Simulation summary

According to r²SCAN+rVV10, a freestanding (111)-oriented nonpolar Pbcn ZrO$_2$ thin film with a thickness of 5 cation layers (5.0 x 5.6 x 5.2 Å reference cell for hkl, uncovered surfaces) (remark: not checked against measurements; the Pbcn crystal isn't quite a minimum; it may have no barrier to the lower form; only metastable) has a ⟨d$_M$–O⟩ for surface μ_2-O of 2.00 angstrom, an average Bader charge of surface O_2c of -1.27 e, a ⟨d$_M$–O⟩ for surface μ_3-O of 2.14 angstrom and an average Bader charge of surface O_3c of -1.36 e.